First-principles data

With GGA-PBEsol, we obtain for a neutral Ga-on-Pt antisite (site 1 of 4) in Ca2Pt7GaP3 [I-4m2] (26-atom cell) a density of states N(E) averaged over approximately E_F ± 0.4 eV of 0.374 states/eV per atom.
Calculations on Ge-site In (site 5 of 5) in trigonal Sn₅Ge₅Si₆ [P3m1] (on 1 of 15 sublattice sites) with r²SCAN yield a cell length a of 4.132 Å, a c of 27.60 Å, a mean distance between the dopant and its 4 nearest neighbours of 2.654 Å and a change in average atomic volume of 0.775 %.